Simulation summary

Ba₄GeS₄Se₄Si (Pm) by WC (remark: doubtful: it includes the strain energy of another functional's geometry) → energy of mixing from Ba2SiS2Se2 and Ba2GeS2Se2 in the P21/m structure 0.760 meV/atom